ωB97M-V/SMD//B3LYP-D4 predicts that the first intermediate in the aqueous cleavage of the Si-N bond of Si(NHSiH3)(OSiH3)(OH)-NHSiH3 (a cluster model of silicon oxynitride) by HF (3 further explicit waters, etchant at 1 mol/L, associative path; at this point: adduct) has a Wiberg bond order between the central Si and the leaving N of 0.78, an intrinsic atomic orbital (IAO) charge on the Si center of 1.83 e, an intrinsic atomic orbital (IAO) charge of the departing nitrogen of -1.18 e and a new-bond Si–F Wiberg index of 0.46.

ωB97M-V/SMD//B3LYP-D4 gives the first TS of Si-N bond scission by HF in aqueous solution (Si(NH2)3-NHSi(OH)3 cluster model of silicon nitride) (3 further explicit waters, etchant at 1 mol/L, associative path; at this point: Si-F forms) a Wiberg bond order between the central Si and the leaving N of 0.76, an intrinsic atomic orbital (IAO) charge on the Si center of 1.76 e, an intrinsic atomic orbital (IAO) charge of the departing nitrogen of -1.22 e and a Si-F WBO (bond being formed) of 0.12.